Computed values

planar-constrained hexagonal h-AlN with 25% of the cations replaced by Mg and 12.5% by Ta, clamped to the wurtzite phase's (0001) plane at +3% biaxial strain, one quasi-random Al30Mg12Ta6N48 cell; r2SCAN+rVV10 (remark: the same calculation in HSE06 missed its lab check); theoretical energy gap (counting any defect levels): 1.04 eV
a parallel bilayer of MoSe2 in AbA BcB stacking, sites lettered from the bottom, anions in capitals; DFT-LDA (remark: not checked against measurements); theoretical energy gap: 1.11 eV
cadmium-doped tetragonal HfO₂ (space group P42/nmc) with Cd on 3.12% of its cation sites and compensating vacancies on 1.56% of its O sites, stress-free, one quasi-random Hf31CdO63 cell; DFT-LDA (remark: not checked against measurements); theoretical energy gap (counting any defect levels): 3.68 eV
3-layer stack of GaSe in AbbA CaaC AbbA stacking, sites lettered from the bottom, anions in capitals; rev-vdW-DF2 with spin-orbit coupling (remark: not checked against measurements); theoretical energy gap: 1.13 eV
wurtzite ZnO with Mg on 66.7% of the cation sites, (0001) film at -3% biaxial strain, one quasi-random Mg32Zn16O48 cell; r2SCAN+rVV10 (remark: the same calculation in HSE06 missed its lab check); theoretical energy gap (counting any defect levels): 2.94 eV
Al-doped, O-deficient Pca2_1 HfO₂ with Al on 6.25% of cation sites and O vacancies on 1.56% (charge-compensating) plus 1.56% (uncompensated) of the O sites, stress-free, one quasi-random Hf30Al2O62 cell; HSE06 on r2SCAN+rVV10 geometries (remark: not checked against measurements); theoretical energy gap (counting any defect levels): 2.41 eV
polar orthorhombic ZrO₂ with Ti substituting for 6.25% of the cations, stress-free, one quasi-random Zr30Ti2O64 cell; r2SCAN+rVV10 (remark: not checked against measurements); theoretical energy gap (counting any defect levels): 3.42 eV
rutile TiO2 with 2 Sc for Ti and 1 O vacancy in 8 formula units, lowest arrangement found, (110) film clamped to the lattice of IrO2, space group Imm2; DD-PBE0 on r2SCAN+rVV10 geometries (remark: not checked against measurements; for one orientation of the dopants); theoretical energy gap: 4.08 eV
Hf₀.₅Zr₀.₅O₂:Ba (Pca2₁, 3.12% cation-site substitution, 1.56% of O sites vacant for charge balance), (111) film at -2% biaxial strain, one quasi-random Zr16Hf15BaO63 cell; DFT-LDA (remark: not checked against measurements); theoretical energy gap (counting any defect levels): 3.77 eV
polar orthorhombic (Pca21) ZrO2 with Si on 6.25% of the cation sites, (001) film at -2% biaxial strain, one quasi-random Zr30Si2O64 cell; DFT-LDA (remark: not checked against measurements); theoretical energy gap (counting any defect levels): 3.77 eV
6-layer stack of InSe in AbbA BccB CaaC AbbA BccB CaaC stacking, sites lettered from the bottom, anions in capitals; HSE06 on r2SCAN+rVV10 geometries (remark: not checked against measurements); theoretical energy gap: 1.38 eV
tetragonal (P42/nmc) Hf0.5Zr0.5O2 with Ce on 25% of the cation sites, stress-free, one quasi-random Hf12Zr12Ce8O64 cell; DFT-LDA (remark: not checked against measurements); theoretical energy gap (counting any defect levels): 2.21 eV
(Y + W)-doped rutile TiO₂ (8-f.u. cell, Ti sites substituted with 2 Y and 1 W), lowest arrangement found, stress-free, space group Imm2; DD-PBE0 on r2SCAN+rVV10 geometries (remark: not checked against measurements); theoretical energy gap: 4.13 eV
polar orthorhombic (Pca21) ZrO2 with Gd on 6.25% of the cation sites and compensating vacancies on 1.56% of the O sites, (001) film at -3% biaxial strain, one quasi-random Zr30Gd2O63 cell; HSE06 on r2SCAN+rVV10 geometries (remark: not checked against measurements; 4f levels left out); theoretical energy gap (counting any defect levels): 5.16 eV
tetragonal (P42/nmc) HfO2 with Al on 6.25% of the cation sites and Ta on 6.25% of the cation sites, stress-free, one quasi-random Hf28Al2Ta2O64 cell; HSE06 on r2SCAN+rVV10 geometries (remark: not checked against measurements; the tetragonal cell is distorted, and is tetragonal only on average); theoretical energy gap (counting any defect levels): 5.44 eV
wurtzite Al₀.₇₅Sc₀.₂₅N co-doped with Zn on 8.33% of cation sites and O on 8.33% of anion sites, stress-free, one quasi-random Al32Sc12Zn4N44O4 cell, lowest unconstrained path found for polarization reversal in 48 formula units; HSE06 on r2SCAN+rVV10 geometries; theoretical energy gap (at the transition state): 3.75 eV